First-principles data

We ran DFT-PBE on Ag6Se5Te in P3m1 ((0001) in-plane biaxial strain of -3%) and found that its V/N is 25.9 Å³ per atom.